First-principles data

transition-state theory on rev-vdW-DF2//r2SCAN+rVV10 predicts that the reaction [C6H4N3]* + MoO2Cl2 → Cl* + [C6H4N3]MoO2Cl at a full inhibitor layer of benzotriazole (bound by benzotriazole + OH* → C6H4N3* + H2O; 2.1 per nm²) on amorphous SiO2 with 4.1 OH per nm² (1.45 nm² cell, gas at 10 Pa) (remark: not checked against measurements; an unconfirmed saddle; one patch of a glass that a learned potential made; the slab has a lower form; with estimated vibrations) has a log10(r_net / s⁻¹) per site at 250 °C, competing reactions neglected of -4.9, a log10(r_net / s⁻¹) per site at 400 °C, competing reactions neglected of -3.9 and a log10(r_net / s⁻¹) per site at 550 °C, competing reactions neglected of -3.2.

transition-state theory on rev-vdW-DF2//r2SCAN+rVV10 gives the reaction AlMe3 → AlMe2* + Me* (AlMe3 = trimethylaluminium) at a full inhibitor layer of aniline (bound by aniline + OH* → C6H6N* + H2O; 4.5 per nm²) on a-Al2O3 with a surface OH coverage of 7.2 per nm² (1.11 nm² cell, gas at 10 Pa) (remark: not checked against measurements; from a constrained structure, not a true saddle; in the adsorbed product the ligand only bridges to the surface; one patch of a glass that a learned potential made; the product can fall back, so it assumes a further step that takes 1 s; the slab has a lower form; with estimated vibrations) a log10(r_net / s⁻¹) per site at 150 °C, competing reactions neglected of -36.3, a log10(r_net / s⁻¹) per site at 250 °C, competing reactions neglected of -32.3 and a log10(r_net / s⁻¹) per site at 350 °C, competing reactions neglected of -29.7.

transition-state theory on optB88-vdW//r2SCAN+rVV10 gives the reaction imidazole → C3H3N2* + H* (by C-H scission) on Mo(110) (clean surface) (1.12 nm² cell, gas at 10 Pa) (remark: r2SCAN+rVV10 missed its lab check on sticking probabilities; an upper limit; no saddle was found) a log10(r_net / s⁻¹) per site at 150 °C, competing reactions neglected of 4.5, a log10(r_net / s⁻¹) per site at 250 °C, competing reactions neglected of 4.4, a log10(r_net / s⁻¹) per site at 350 °C, competing reactions neglected of 4.4 and a log10(r_net / s⁻¹) per site at 450 °C, competing reactions neglected of 4.4.

transition-state theory on r2SCAN+rVV10 predicts that the reaction [C4H8S]H* + RuO4 → [C4H8S]ORuO2(OH)* at a full inhibitor layer of butanethiol (bound by BuSH → C4H9S* + ½ H2; 6.1 per nm²) on Cu(111) (clean surface) (1.48 nm² cell, gas at 10 Pa) (remark: not checked against measurements; an unconfirmed saddle; the adsorbed precursor is ionized, so this holds only at about one per cell; with estimated vibrations) has a log10(r_net / s⁻¹) per site at 150 °C, competing reactions neglected of -4.3, a log10(r_net / s⁻¹) per site at 250 °C, competing reactions neglected of -3.3 and a log10(r_net / s⁻¹) per site at 350 °C, competing reactions neglected of -2.8.

transition-state theory on r2SCAN+rVV10 predicts that the reaction Ru(tmm)(CO)3 → Ru(tmm)(CO)2* + CO* (Ru(tmm)(CO)3 = tricarbonyl(trimethylenemethane)ruthenium) at a full inhibitor layer of butyltrihydroxysilane (bound by Si(nBu)(OH)3 → SiC4H11O3* + ½ H2; 5.6 per nm²), less one molecule per cell, on bare TiN(100) (1.78 nm² cell, gas at 10 Pa) (remark: not checked against measurements; from a constrained structure, not a true saddle; the final products' energy is unknown; with estimated vibrations) has a log10(r_net / s⁻¹) per site at 150 °C, competing reactions neglected of -76.5, a log10(r_net / s⁻¹) per site at 250 °C, competing reactions neglected of -62.4 and a log10(r_net / s⁻¹) per site at 350 °C, competing reactions neglected of -52.7.

transition-state theory on r2SCAN+rVV10 predicts that the reaction C2H3O2* + H2O → AcOH + OH* at a full inhibitor layer of acetic acid (bound by AcOH + OH* → C2H3O2* + H2O; 4.5 per nm²) on hydroxylated monoclinic ZrO2(-111), with 4.5 bridging OH per nm² (1.33 nm² cell, gas at 10 Pa) (remark: this method missed its lab check on layers' densities and losses; a higher saddle may lie on the way; the loss may only thin the layer; the saddle may be that of another motion) has a log10(r_net / s⁻¹) per site at 150 °C, competing reactions neglected of -8.4, a log10(r_net / s⁻¹) per site at 250 °C, competing reactions neglected of -4.2, a log10(r_net / s⁻¹) per site at 350 °C, competing reactions neglected of -2.4 and a log10(r_net / s⁻¹) per site at 450 °C, competing reactions neglected of -1.3.

transition-state theory on HSE06-D3(BJ)//r2SCAN+rVV10 predicts that the reaction O-H* + Ti(NMe2)4 → O-Ti(NMe2)3* + HNMe2 (Ti(NMe2)4 = tetrakis(dimethylamido)titanium) at a full inhibitor layer of bis(dimethylamino)dimethylsilane (bound by SiMe2(NMe2)2 + H* → SiC4H12N* + C2H7N; 2.0 per nm²), less one molecule per cell, on a-TiO2 with a surface OH coverage of 4.1 per nm² (1.46 nm² cell, gas at 10 Pa) (remark: not checked against measurements; an unconfirmed saddle; one patch of a glass that a learned potential made; with estimated vibrations) has a log10(r_net / s⁻¹) per site at 150 °C, competing reactions neglected of 0.4, a log10(r_net / s⁻¹) per site at 250 °C, competing reactions neglected of -1.1 and a log10(r_net / s⁻¹) per site at 350 °C, competing reactions neglected of -2.1.

transition-state theory on rev-vdW-DF2//r2SCAN+rVV10 predicts that the reaction [C2F3O2]* + Ru(EtCp)2 → EtCp* + [C2F3O2]Ru(EtCp) (Ru(EtCp)2 = bis(ethylcyclopentadienyl)ruthenium) at a full inhibitor layer of CF3COOH (bound by CF3COOH + NH2* → C2O2F3* + NH3; 3.4 per nm²) on amorphous Si3N4 with surface densities of 4.3 NH2 and 4.3 NH per nm² (1.16 nm² cell, gas at 10 Pa) (remark: not checked against measurements; a structure isn't fully relaxed; from a constrained structure, not a true saddle; its edge-sharing tetrahedra may be unusually reactive; one patch of a glass that a learned potential made; other bonds change too; the final products' energy is unknown; the slab has a lower form; with estimated vibrations) has a log10(r_net / s⁻¹) per site at 150 °C, competing reactions neglected of -62.7, a log10(r_net / s⁻¹) per site at 250 °C, competing reactions neglected of -51.0 and a log10(r_net / s⁻¹) per site at 350 °C, competing reactions neglected of -43.0.

transition-state theory on HSE06-D3(BJ)//r2SCAN+rVV10 predicts that the reaction HfI4 → HfI4* (between the inhibitors) at a full inhibitor layer of (dimethylamino)trimethylsilane (bound by SiMe3(NMe2) + H* → SiC3H9* + C2H7N; 2.5 per nm²), less one molecule per cell, on amorphous HfO2 with 6.7 OH per nm² (1.19 nm² cell, gas at 10 Pa) (remark: not checked against measurements; a higher saddle may lie on the way; a lower path may exist; from a constrained structure, not a true saddle; one patch of a glass that a learned potential made; the product can fall back, so it assumes a further step that takes 1 s; the top may be a constrained point on the way into the layer; with estimated vibrations) has a log10(r_net / s⁻¹) per site at 150 °C, competing reactions neglected of 2.3, a log10(r_net / s⁻¹) per site at 250 °C, competing reactions neglected of 3.8 and a log10(r_net / s⁻¹) per site at 350 °C, competing reactions neglected of 3.9.

transition-state theory on optB88-vdW//r2SCAN+rVV10 gives the reaction ethanedithiol → C2H5S2* + H* (by S-H scission; ethanedithiol = 1,2-ethanedithiol) on Ru(0001) (clean surface) (1.01 nm² cell, gas at 10 Pa) (remark: r2SCAN+rVV10 missed its lab check on sticking probabilities; an upper limit; no saddle was found) a log10(r_net / s⁻¹) per site at 150 °C, competing reactions neglected of 4.4, a log10(r_net / s⁻¹) per site at 250 °C, competing reactions neglected of 4.4, a log10(r_net / s⁻¹) per site at 350 °C, competing reactions neglected of 4.3 and a log10(r_net / s⁻¹) per site at 450 °C, competing reactions neglected of 4.3.

transition-state theory on optB88-vdW//r2SCAN+rVV10 predicts that the reaction Mo(CO)6 → Mo(CO)5* + CO* at a full inhibitor layer of acetylacetone (enol) (bound by Hacac → C5H7O2* + ½ H2; 2.7 per nm²), less one molecule per cell, on bare W(110) (1.48 nm² cell, gas at 10 Pa) (remark: not checked against measurements; the product can fall back, so it assumes a further step that takes 1 s; with estimated vibrations) has a log10(r_net / s⁻¹) per site at 150 °C, competing reactions neglected of -5.0, a log10(r_net / s⁻¹) per site at 250 °C, competing reactions neglected of -4.0 and a log10(r_net / s⁻¹) per site at 350 °C, competing reactions neglected of -3.4.

transition-state theory on HSE06-D3(BJ)//r2SCAN+rVV10 gives the reaction [C4H9O3P]H* + MoO2Cl2 → [C4H9O3P]MoO2Cl* + HCl at a full inhibitor layer of butylphosphonic acid (bound by BuPO3H2 + OH* → PC4H10O3* + H2O; 3.4 per nm²) on OH-terminated a-MoO3 (4.1 OH/nm²) as a model for molybdenum native oxide (1.46 nm² cell, gas at 10 Pa) (remark: not checked against measurements; a chelated product may be lower; from a constrained structure, not a true saddle; one patch of a glass that a learned potential made; with estimated vibrations) a log10(r_net / s⁻¹) per site at 250 °C, competing reactions neglected of 1.6, a log10(r_net / s⁻¹) per site at 400 °C, competing reactions neglected of 1.0 and a log10(r_net / s⁻¹) per site at 550 °C, competing reactions neglected of 0.7.